r2SCAN+rVV10 gives tetragonal P42/nmc Hf0.5Zr0.5O2 with Sc and P substituting 3.12% and 3.12% of the cations, respectively (no applied stress, one SQS realization with cell contents Hf15Zr15ScPO64) an average effective coordination number of P of 4.0, a mean bond length at P sites of 1.565 angstrom, an average effective coordination number of O of 3.2 and a mean bond length at O sites of 2.103 angstrom.